crystal & space group & method & calculated band gap [eV] \\
\hline
C8H6BCl2N & P-1 & HSE06 & 3.79 \\